Calculated properties

[DD-PBE0 on HSE06 geometries] HfSiO4 (I41/amd), La on Hf's site next to La on Hf's site, charge 0, spin 1, about C1 symmetry, nucleus: La with 8 O at 2.27 to 2.52 Å, part of the defect, 6.05 Å from the atom with the most spin (remark: the defect's images may have set the spin's place): local spin population from Voronoi analysis = 0.014 electrons
[r2SCAN on HSE06 geometries] C (Fd-3m), B on C's site next to Mg on C's site, charge 0, spin 1/2, about Cs symmetry, nucleus: Mg with 11 C at 1.87 to 2.59 Å and 1 B at 1.88 Å, part of the defect, 1.92 Å from the atom with the most spin: e²qQ/h for ²⁵Mg = -25.4 MHz, local spin population from Voronoi analysis = 0.057 electrons